First-principles data

When CoPt2NiSi4 (Pm) (+4.5% biaxial strain in the (001) plane) is calculated with DFT-LDA, the N(E) within ~0.2 eV of E_F is 0.338 states/eV per atom.